the SmTc2Si2 (105) surface in I4/mmm was studied in r2SCAN meta-GGA, where its workfunction equals 3.75 eV.
Within r2SCAN meta-GGA, the L10 MnGa (201) surface is found to have a workfunction of 4.30 eV.
The (010) surface of CuAsTe in Pnma was studied in r2SCAN meta-GGA, where its workfunction equals 5.02 eV.
Within r2SCAN meta-GGA, the (31-2) surface of MoCr2Al8 in C2/m is found to have a workfunction of 4.38 eV.
the ZrTiVCrGe2 (210) surface in P2_1/m was studied in r2SCAN meta-GGA, where its workfunction equals 4.39 eV.
Within r2SCAN meta-GGA, the TiWMn2 (110) surface in Fm-3m (spin polarization neglected) is found to have a workfunction of 4.75 eV.
Within r2SCAN meta-GGA, the (20-21) surface of Zr3Os3BeSi2 in P-62m is found to have a workfunction of 4.25 eV.
The (10-10) surface of Mg19SiN10S2 in P63/mmc was studied in r2SCAN meta-GGA, where its workfunction equals 3.39 eV.
The (101) surface of HfCrP in Pnma was studied in r2SCAN meta-GGA, where its workfunction equals 3.62 eV.
Within r2SCAN meta-GGA, the MgAlNbWN4 (011) surface in Pmma is found to have a workfunction of 3.54 eV.
the Ni12AlO26 (0001) surface in R-3 was studied in r2SCAN meta-GGA, where its workfunction equals 8.68 eV.
the SmGdCrNiSi4 (112) surface in Pmmn was studied in r2SCAN meta-GGA, where its workfunction equals 3.80 eV.
the TaNb4Fe4Si4 (110) surface in I4/m was studied in r2SCAN meta-GGA, where its workfunction equals 3.87 eV.
the LaRuH6 (010) surface in P2/c was studied in r2SCAN meta-GGA, where its workfunction equals 3.50 eV.
the CdZr2O2 (103) surface in I4/mmm was studied in r2SCAN meta-GGA, where its workfunction equals 3.78 eV.
Within r2SCAN meta-GGA, the OsCu2Zn3 (110) surface in Cmmm is found to have a workfunction of 4.42 eV.
Within r²SCAN+rVV10, the Y2Rh3AuZn2 (110) surface in P4/mmm is found to have a workfunction of 3.61 eV.
Within r²SCAN+rVV10, the HgPd3Te4 (10-1) surface in C2/m is found to have a workfunction of 5.02 eV.
The (110) surface of Nb4V3Mn11 in P4/mmm was studied in r2SCAN meta-GGA, where its workfunction equals 4.30 eV.
Within GGA-PBEsol, the Co2Rh (111) surface in Pnma is found to have a workfunction of 4.82 eV.
the FeZn (100) surface in P4/mmm was studied in r2SCAN meta-GGA, where its workfunction equals 4.24 eV.
Within r2SCAN meta-GGA, the (010) surface of TmB18C3 in Imm2 is found to have a workfunction of 3.83 eV.
the TaNiB (151) surface in Pmmn (spin polarization neglected) was studied in r2SCAN meta-GGA, where its workfunction equals 4.62 eV.
Within r2SCAN meta-GGA, the Sc3NiC4 (001) surface in Immm (spin polarization neglected) is found to have a workfunction of 1.94 eV.